Y4BiS2 (Cmcm, orthorhombic) by r2SCAN → K_0 78 GPa
La2Zn7Ga (P4mm, tetragonal) by r2SCAN → K_0 77 GPa
Ti4InN2 (Cmcm, orthorhombic) by r2SCAN → K_0 177 GPa
CuCdInSe3 (I-42d) by r2SCAN+rVV10 → K_0 61 GPa
BiScSe3 (P21/m) by r2SCAN+rVV10 → K_0 38 GPa
SrNi2Cd (Pmma, orthorhombic) by r2SCAN → K_0 57 GPa
CdZn2Te3 (Cc, monoclinic) by r2SCAN → K_0 46 GPa
TlLuS2 (R-3m, rhombohedral) by r2SCAN → K_0 52 GPa
Ti3N2 (R-3c, rhombohedral) by r2SCAN+rVV10 → K_0 245 GPa
V4W3 (I4/mmm) by r2SCAN → K_0 243 GPa
white P (P-1) by r2SCAN+rVV10 → K_0 10 GPa [measured: P (red): bulk modulus 10.9 GPa (298 K)]
CaPd3 (Pm-3m, cubic) by r2SCAN → K_0 111 GPa
Cu15Te8 (P3m1, trigonal) by PBEsol → K_0 65 GPa
LiZr2N3 (Cmcm, orthorhombic) by r2SCAN → K_0 124 GPa
InGa2AlO6 (C2/c) by r2SCAN+rVV10 → K_0 186 GPa
bismuth monotelluride (P-3m1, trigonal) by r2SCAN+D4 → K_0 29 GPa
Dy3SiS2 (Immm) by r2SCAN → K_0 88 GPa
ordered Mg0.5Zn0.5S (I-42d, tetragonal) by r2SCAN → K_0 68 GPa
Sc5Se6 (C2/m, monoclinic) by r2SCAN → K_0 74 GPa
Sr2SiS4 (P21) by r2SCAN+rVV10 → K_0 39 GPa
CaNi4B (P6/mmm, hexagonal) by PBEsol → K_0 154 GPa
Bi3AlS6 (Cmc2_1, orthorhombic) by r2SCAN+rVV10 → K_0 61 GPa
GdCu5 (P6/mmm, hexagonal) by r2SCAN → K_0 121 GPa
Ca2PO3N (Pnma, orthorhombic) by r2SCAN+rVV10 → K_0 105 GPa
Rb3InO3 (P2_1/c, monoclinic) by r2SCAN → K_0 36 GPa
MgZn2S3 (Fdd2) by r2SCAN → K_0 72 GPa
zirconium orthosilicate (I4_1/amd, tetragonal) by r2SCAN → K_0 226 GPa [measured: bulk modulus 234 GPa (zircon, single crystal, 298 K, assumed K' of 4; data considered anomalous, high-pressure X-ray diffraction)]
Pt3CuZn4 (I4/mmm, tetragonal) by r2SCAN → K_0 179 GPa
ZrTe4 (P4/mcc, tetragonal) by r2SCAN → K_0 29 GPa
argentic nitrate (C2/c, monoclinic) by r2SCAN+rVV10 → K_0 27 GPa
eta6-Cu5Sn4 (C2) by r2SCAN → K_0 95 GPa
SrSn2O3 (Pnma) by r2SCAN → K_0 45 GPa